- molybdenum aluminum germanide MoAlGe (space group #153): r2SCAN meta-GGA Δω = ω(compressed) − ω_0 of the highest Raman-active mode at 1% linear compression 16.3 cm^-1
- iron silicide FeSi3 (space group #11): r2SCAN meta-GGA Δω = ω(compressed) − ω_0 of the highest Raman-active mode at 1% linear compression 21.6 cm^-1
- tantalum iron germanide TaFeGe (space group #62): r2SCAN meta-GGA Δω = ω(compressed) − ω_0 of the highest Raman-active mode at 1% linear compression 15.2 cm^-1
- dysprosium cobalt germanide Dy3Co2Ge4 (space group #12): r2SCAN meta-GGA Δω = ω(compressed) − ω_0 of the highest Raman-active mode at 1% linear compression 13.2 cm^-1
- HgAl2S4 (space group I-4): r2SCAN meta-GGA Δω = ω(compressed) − ω_0 of the highest Raman-active mode at 1% linear compression 13.7 cm^-1
- HfNi2Si3 (space group I4/mmm): r2SCAN meta-GGA Δω = ω(compressed) − ω_0 of the highest Raman-active mode at 1% linear compression 24.8 cm^-1
- hafnium copper germanide Hf2CuGe2 (space group #12): r2SCAN meta-GGA Δω = ω(compressed) − ω_0 of the highest Raman-active mode at 1% linear compression 15.6 cm^-1
- barium aluminum germanide Ba2AlGe2 (space group #72): r2SCAN meta-GGA Δω = ω(compressed) − ω_0 of the highest Raman-active mode at 1% linear compression 9.38 cm^-1
- silver aluminum sulfide Ag9AlS6 (space group #1): r2SCAN meta-GGA Δω = ω(compressed) − ω_0 of the highest Raman-active mode at 1% linear compression 12.8 cm^-1
- InSbTe2 (space group #166): r²SCAN+rVV10 Δω = ω(compressed) − ω_0 of the highest Raman-active mode at 1% linear compression 4.27 cm^-1
- molybdenum gallium germanide MoGaGe (space group #153): r2SCAN meta-GGA Δω = ω(compressed) − ω_0 of the highest Raman-active mode at 1% linear compression 13.2 cm^-1
- lanthanum palladium germanide La3Pd4Ge4 (space group #71): r2SCAN meta-GGA Δω = ω(compressed) − ω_0 of the highest Raman-active mode at 1% linear compression 11.4 cm^-1
- magnesium platinum germanide MgPt7Ge2 (space group #139): r2SCAN meta-GGA Δω = ω(compressed) − ω_0 of the highest Raman-active mode at 1% linear compression 15.5 cm^-1
- Sc2GeTe4 (space group #12): r²SCAN+rVV10 Δω = ω(compressed) − ω_0 of the highest Raman-active mode at 1% linear compression 6.39 cm^-1
- cerium osmium silicide CeOs2Si2 (space group #139): r2SCAN meta-GGA Δω = ω(compressed) − ω_0 of the highest Raman-active mode at 1% linear compression 9.70 cm^-1
- ScCoGe (space group Pnma): r2SCAN meta-GGA Δω = ω(compressed) − ω_0 of the highest Raman-active mode at 1% linear compression 15.1 cm^-1
- yttrium cobalt germanide YCo4Ge6 (space group #121): r2SCAN meta-GGA Δω = ω(compressed) − ω_0 of the highest Raman-active mode at 1% linear compression 21.4 cm^-1
- IrGeAs (space group #14): r2SCAN meta-GGA Δω = ω(compressed) − ω_0 of the highest Raman-active mode at 1% linear compression 12.3 cm^-1
- zirconium cobalt silicide ZrCo2Si2 (space group #139): r2SCAN meta-GGA Δω = ω(compressed) − ω_0 of the highest Raman-active mode at 1% linear compression 28.2 cm^-1
- alpha-diplatinum silicide: r2SCAN meta-GGA Δω = ω(compressed) − ω_0 of the highest Raman-active mode at 1% linear compression 10.5 cm^-1
- SbSiTe3 (space group #148): r²SCAN+rVV10 Δω = ω(compressed) − ω_0 of the highest Raman-active mode at 1% linear compression 2.19 cm^-1
- titanium molybdenum germanide Ti2MoGe2 (space group #127): r2SCAN meta-GGA Δω = ω(compressed) − ω_0 of the highest Raman-active mode at 1% linear compression 19.0 cm^-1